Formula, Space group, Functional, Result
La2AgZn, Fm-3m, r²SCAN, mean Bader charge (La) 1.24 e; mean Bader charge (Ag) -1.32 e; mean Bader charge (Zn) -1.16 e
Dion–Jacobson layered perovskite RbBiNb2O7, -, r²SCAN, mean Bader charge (Rb) 0.90 e; mean Bader charge (Bi) 1.99 e; mean Bader charge (Nb) 2.81 e; mean Bader charge (O) -1.22 e
La5Ru2Au2, Cmce, r²SCAN, mean Bader charge (La) 1.23 e; mean Bader charge (Ru) -1.62 e; mean Bader charge (Au) -1.44 e
TaWAl6, P4/mmm, r²SCAN, mean Bader charge (Ta) -1.34 e; mean Bader charge (W) -3.73 e; mean Bader charge (Al) 0.85 e
CsMoF6, Immm, r2SCAN+U, mean Bader charge (Cs) 0.97 e; mean Bader charge (Mo) 3.01 e; mean Bader charge (F) -0.66 e
Cu3GaV4O14, P1, r2SCAN+U, mean Bader charge (Cu) 1.19 e; mean Bader charge (Ga) 2.05 e; mean Bader charge (V) 2.31 e; mean Bader charge (O) -1.06 e
Ba2DySbO6, Fm-3m, r²SCAN, mean Bader charge (Ba) 1.59 e; mean Bader charge (Dy) 2.17 e; mean Bader charge (Sb) 3.05 e; mean Bader charge (O) -1.40 e
SrAgZn2F8, I-4, r²SCAN, mean Bader charge (Ag) 1.32 e; mean Bader charge (Sr) 1.73 e; mean Bader charge (Zn) 1.50 e; mean Bader charge (F) -0.76 e
Y2Fe3, Cmce, r²SCAN, mean Bader charge (Y) 1.42 e; mean Bader charge (Fe) -0.95 e
YCuO3, P6_3cm, r²SCAN, mean Bader charge (Y) 2.26 e; mean Bader charge (Cu) 1.30 e; mean Bader charge (O) -1.19 e
Nd2AlGe6, C2/m, r²SCAN, mean Bader charge (Nd) 1.46 e; mean Bader charge (Al) 1.64 e; mean Bader charge (Ge) -0.76 e
Ba2PdGa3Al4, P-4m2, r²SCAN, mean Bader charge (Ba) 1.18 e; mean Bader charge (Pd) -1.62 e; mean Bader charge (Ga) -1.38 e; mean Bader charge (Al) 0.85 e
NiIr5Zn6, Cmmm, r²SCAN, mean Bader charge (Ni) 0.01 e; mean Bader charge (Ir) -0.68 e; mean Bader charge (Zn) 0.57 e
La13Au2, P-1, r²SCAN, mean Bader charge (La) 0.30 e; mean Bader charge (Au) -1.93 e
Ba3Al2As4, C2/c, r2SCAN+rVV10, mean Bader charge (Ba) 1.35 e; mean Bader charge (Al) 1.96 e; mean Bader charge (As) -1.99 e
Cd3(BO3)2, P-1, r²SCAN, mean Bader charge (Cd) 1.37 e; mean Bader charge (B) 2.40 e; mean Bader charge (O) -1.49 e
Li2BeBr4, I-42m, r2SCAN+rVV10, mean Bader charge (Li) 0.90 e; mean Bader charge (Be) 1.69 e; mean Bader charge (Br) -0.87 e
C3H9N3O3, P-1, r2SCAN+rVV10, mean Bader charge (C) 0.45 e; mean Bader charge (H) 0.25 e; mean Bader charge (O) -0.58 e; mean Bader charge (N) -0.61 e
Sc2ZnAl, Fm-3m, r²SCAN, mean Bader charge (Sc) 1.36 e; mean Bader charge (Zn) -1.20 e; mean Bader charge (Al) -1.53 e
La5IrS4, I4/m, r2SCAN+rVV10, mean Bader charge (La) 1.60 e; mean Bader charge (Ir) -2.03 e; mean Bader charge (S) -1.49 e
Hf3Ag, Pm-3n, r²SCAN, mean Bader charge (Hf) 0.59 e; mean Bader charge (Ag) -1.77 e
CsCeSeS, P-6m2, r2SCAN+rVV10, mean Bader charge (Cs) 0.78 e; mean Bader charge (Ce) 1.85 e; mean Bader charge (Se) -1.28 e; mean Bader charge (S) -1.35 e
V3MnRu2, P4/mmm, r²SCAN, mean Bader charge (V) 0.95 e; mean Bader charge (Mn) -0.50 e; mean Bader charge (Ru) -1.17 e
HfMo4, C2/m, r²SCAN, mean Bader charge (Hf) 1.03 e; mean Bader charge (Mo) -0.26 e